Formula, Symmetry, System, Functional, Remark, Result
tetragonal AuP4Sn5(100), I4/mmm, thickness t = 5.9 Å, PBEsol, doubtful, average DOS within approximately ±0.2 eV of the Fermi level 0.421 states/eV per atom
FeRhCo2, I-4m2, "(100) surface, 7.2 Å film", HSE06, -, average DOS within approximately ±0.2 eV of the Fermi level 0.319 states/eV per atom; spin polarization near the Fermi level -39.35 %; largest local magnetic moment (spin contribution) 3.495 μ_B